Simulation summary

Compound & Case & Theory & Remark & Change in transition-state energy from the clean surface, with both energies relative to the gas [eV] \\
\hline
reaction Mo((CH3)3CN)2(N(CH3)2)2* → Mo((CH3)3CN)2(CH3NCH2)(N(CH3)2)* + H* on Mo(110) precovered with 9.1 NH per nm² & 1.75 nm² cell & r²SCAN+rVV10//rev-vdW-DF2 & the same calculation in rev-vdW-DF2 missed its lab check on clean surfaces' barriers; the layer rearranges into a higher form than its reference, and a lower one may exist; it binds differently on the clean surface & 3.95 \\
reaction Ru(cymene)(chd)* → Ru(cyclo[CH2CHCHCHCHCH])(cymene)* + H* on Ru(0001) precovered with 5.7 NH per nm² & 1.59 nm² cell, chd: 1,3-cyclohexadiene, cymene: p-cymene & rev-vdW-DF2 & this method missed its lab check on clean surfaces' barriers; it binds differently on the clean surface & 0.79 \\